{"formula": "Na2Au2Ba2Te3Se", "sg": "P1", "xc": "PBEsol", "bulk modulus [GPa]": 25}
{"formula": "TiSnSe2Te2", "sg": "C2/m", "xc": "PBEsol", "elastic Debye temperature [K]": 169.7}